First-principles data

Ni7CoSi8 (space group P-1), Si self-interstitial | r²SCAN (remark: with one Ni atom pushed out of its site) | relaxation volume of one Si interstitial 18.3 Å^3